DFT results

We ran r2SCAN on r2SCAN+rVV10 geometries on a surface Pt atom (bonded to H and 9 Pt; 0.1 Å above the adsorbate-free surface's top heavy atom; one of 3 alike) beside the adsorbed product of the step NH3 → NH2* + H* (NH3 dissociates at a bond to H) on pristine Pt(111) (coverage 0.94 per nm²) (remark: the program warned about the relaxation's electronic state; the product may have lower forms) and found that its Bader charge of Pt (ground state) is -0.03 e and its Bader charge of Pt (with the core hole, counting its charge) is 0.03 e.